Calculated properties

Crystal  Symmetry  Method  Calculated energy band gap [eV]
trigonal Mg$_{3}$Zn$_{3}$S$_{4}$Se$_{2}$  No. 156  TASK  3.7